First-principles data

| formula | symmetry | method | result |
|---|---|---|---|
| NaSrGaP2 | C2/m | r²SCAN+rVV10 | me*[010] 0.13 mₑ; CB effective mass me* at 14° from the a* direction 0.24 mₑ; effective electron mass at 14° to the c direction 0.25 mₑ |
| Dy2Mo3O10(SeO3)2·H2O | P21/m | r2SCAN | me*[010] 0.68 mₑ; electron mass parallel to the a-axis 28 mₑ |
| Bi3RbO4Cl2 | Amm2 | r2SCAN | electron mass parallel to the a-axis 0.38 mₑ; me*[010] 0.38 mₑ; effective electron mass in the c direction 20 mₑ |
| α-copper(II) orthovanadate | P-1 | r2SCAN | electron effective mass me* (45° off the b-axis) 7.0 mₑ; me* at 18° from the (010) plane normal 10 mₑ; electron m* at 42° relative to the a–b plane normal 28 mₑ |
| ScTlSb2O8 | Cmmm | r2SCAN | effective electron mass in the c direction 0.26 mₑ; electron mass parallel to the a-axis 0.29 mₑ; me*[010] 0.37 mₑ |
| C10H18N4O4S3 | P-1 | r²SCAN+rVV10 | effective mass mn* for electrons 2° away from the a axis 1.7 mₑ; me*[010] 5.7 mₑ; effective electron mass along c* 40 mₑ |
| NiAgF6 | R-3 | r²SCAN+U | me* (∥ ab) 2.3 mₑ; effective electron mass in the c direction 3.2 mₑ |
| trisodium orthonitrate | Pbca | r2SCAN | electron mass parallel to the a-axis 0.53 mₑ; me*[010] 0.53 mₑ; effective electron mass in the c direction 0.55 mₑ |